{"formula": "Sn₂Pb₃Se₆", "sg": "C2, no. 5", "case": "on the lattice of Sn2Ge3Se6", "xc": "DFT-PBEsol", "min. optical phonon freq. at Γ (imag. as negative) [cm-1]": 38.37}